crystal, case, theory, remark, E(pre-reaction complex) − E(surface) − E(gas-phase reactant) [eV], reaction energy from separated reactants to separated products [eV]
α-cristobalite SiO2(101) with 4.9 single silanols per nm², "reaction O-H* + GeF4 → O-GeF3* + HF (first ligand exchange), 1.63 nm² cell", HSE06-D3(BJ)//r²SCAN+rVV10 with a CCSD(T) cluster correction, not checked against measurements, -0.47, -0.26